Simulation summary

compound; symmetry; case; functional; net spin moment [μ_B/atom]
CoCu₂(100) surface; C2/m, #12; 6.1 Å slab; DFT-PBEsol; 0.51
Fe₅Co(010) surface; Cmmm, #65; 6.0 Å slab; DFT-PBE; 2.48